DFT results

When IrPt2PdSi4 (Pm) (-0.5% uniaxial strain along [010]) is calculated with DFT-PBEsol, the lattice constant a is 5.494 Å, the lattice constant b is 3.533 Å, the lattice constant c is 5.996 Å, the density is 11.43 g/cm³, the mean distance to the nearest neighbour is 2.408 Å and the shortest distance from Pd to its first shell of neighbours is 2.398 Å.
When TiNiGe3 (Cmmm, orthorhombic) is calculated with DFT-PBE, the lattice constant a is 4.110 Å, the lattice constant b is 20.84 Å and the lattice constant c is 3.852 Å.